Simulation summary

At the r2SCAN-L level, a two-dimensional crystal of BiSeBr (P63mc) (1 ML) (remark: doubtful) shows an electron affinity of 4.78 eV.

According to r2SCAN-L, the (11-20) surface of BaMoSbO6 (P312) (10.8 Å film) has an electron affinity of 4.35 eV.

According to TPSS, a two-dimensional crystal of ordered Hf0.75Zr0.25S2 has an electron affinity of 5.17 eV.

According to r2SCAN+D4, the (010) surface of K2HSBr (P21/m) (9.6 Å film) has an electron affinity of 1.29 eV.

According to r²SCAN, a RhNaRb2F6(110) slab (Fm-3m) (12.0 Å thick) has an electron affinity of 3.38 eV.

According to r²SCAN, an AlCdAgTe3(010) slab (Cm) (4.4 Å thick) has an electron affinity of 3.14 eV.

According to SCAN+rVV10, the (100) surface of Sn3O4 (Pbam) (18.2 Å film) has an electron affinity of 4.32 eV.

According to HSE06, a (11-20) film of HgBiAs (about 8 Å thick, with Zn for the outermost Hg) has an electron affinity of 3.72 eV.